First-principles data

the ionization equilibrium [Ca(H₂PO₄)(H₂O)₇]⁺ ⇌ H⁺ + [Ca(HPO₄)(H₂O)₇] in aqueous media (ligand, in any protonation state: phosphate) was studied in ωB97M-V/SMD//B3LYP-D4 with 12 explicit outer waters (remark: this method missed its lab check; the method's mean absolute error on like measurements is 1.6 log units), where its acid ionization constant (pK_a) at 25 °C equals 0.6 and its standard reaction free energy ΔG° at 25 °C equals 3.5 kJ mol⁻¹.
the aqueous equilibrium [WO2F(OH)(H2O)2] ⇌ [WO2F(OH)2(H2O)]⁻ + H⁺ was studied in ωB97M-V/C-PCM//B3LYP-D4 with no outer waters and a literature proton hydration energy (remark: the same calculation in ωB97M-V/SMD missed its lab check), where its acid ionization constant (pK_a) at 25 °C equals -0.2.
the aqueous equilibrium [Cd(OH)(H2O)5]⁺ ⇌ [Cd(OH)2(H2O)4] + H⁺ was studied in PBE0-D3(BJ)/SMD//B3LYP-D4 with 12 explicit outer waters (remark: the same calculation in ωB97M-V/SMD missed its lab check; the method's mean absolute error on like measurements is 2.2 log units), where its acid ionization constant (pK_a) at 25 °C equals 8.4.
the aqueous equilibrium [Ge(C2O4)(OH)3(H2O)]⁻ ⇌ [Ge(C2O4)(OH)4]²⁻ + H⁺ (ligand, in any protonation state: oxalate) was studied in ωB97M-V/SMD//B3LYP-D4 with 12 explicit outer waters plus a DLPNO-CCSD(T) correction found without them (remark: the same calculation in ωB97M-V/SMD missed its lab check; the method's mean absolute error on like measurements is 1.9 log units), where its acid ionization constant (pK_a) at 25 °C equals 7.2.
Within ωB97M-V/SMD//B3LYP-D4 with no outer waters and a literature proton hydration energy, the deprotonation of [MoO₂(H₂O)₄]²⁺ in water to give [MoO₂(OH)(H₂O)₃]⁺ and H⁺ (remark: this method missed its lab check; the method's mean absolute error on like measurements is 4.1 log units) is found to have an acid ionization constant (pK_a) at 25 °C of -13.6 and a standard reaction free energy ΔG° at 25 °C of -77.9 kJ mol⁻¹.
the acid ionization [AuCl(H₂O)](aq) ⇌ H⁺(aq) + [AuCl(OH)]⁻(aq) was studied in PBE0-D3(BJ)/SMD//B3LYP-D4 with 12 explicit outer waters (remark: the same calculation in ωB97M-V/SMD missed its lab check; the method's mean absolute error on like measurements is 2.2 log units), where its acid ionization constant (pK_a) at 25 °C equals 5.8.
the aqueous ionization of [Ag(C₃H₄N₂)(H₂O)₂]⁺ to [Ag(C₃H₄N₂)(OH)] and H⁺ accompanied by H₂O loss (ligand, in any protonation state: imidazole) was studied in ωB97M-V/SMD//B3LYP-D4 with 12 explicit outer waters (remark: this method missed its lab check; the method's mean absolute error on like measurements is 1.6 log units), where its acid ionization constant (pK_a) at 25 °C equals 11.3 and its standard reaction free energy ΔG° at 25 °C equals 64.3 kJ mol⁻¹.
the aqueous ionization of [Cu(OH)(H₂O)₅]⁺ to [Cu(OH)₂(H₂O)₃] and H⁺ accompanied by H₂O loss was studied in PBE0-D3(BJ)/SMD//B3LYP-D4 with no outer waters and a literature proton hydration energy (remark: the same calculation in ωB97M-V/SMD missed its lab check; the method's mean absolute error on like measurements is 4.1 log units), where its acid ionization constant (pK_a) at 25 °C equals 9.3.